Simulation summary

Formula & Symmetry & Case & Theory & Result \\
\hline
Zn$_{0.938}$Ni$_{0.062}$O & No. 186 & chemically disordered alloy & r²SCAN & average nearest-neighbor distance d(Zn–O) 1.97 Å; average nearest-neighbor distance d(Ni–O) 1.97 Å \\
tetragonal silver zinc indium sulfide (AgZn$_{2}$InS$_{4}$) & No. 121 & - & r²SCAN & convex hull distance ΔE$_{hull}$ 18 meV per atom; cohesive energy 3.26 eV atom⁻¹; density 4.56 g/cm³ \\
tetragonal SrZnPF & No. 129 & iron dopant on a zinc site & DD-RSH-CAM & donor level (+1/0) above E$_{v}$ 0.59 eV; donor level (+1/0) below E$_{c}$ 1.66 eV \\
tetragonal Rb$_{5}$LiO$_{2}$Te & No. 123 & hydrogen interstitial & HSE & donor level (+1/0) above E$_{v}$ 1.85 eV; donor level (+1/0) below E$_{c}$ 0.10 eV; acceptor level (0/-1) above E$_{v}$ 1.92 eV; acceptor level (0/-1) below E$_{c}$ 0.03 eV \\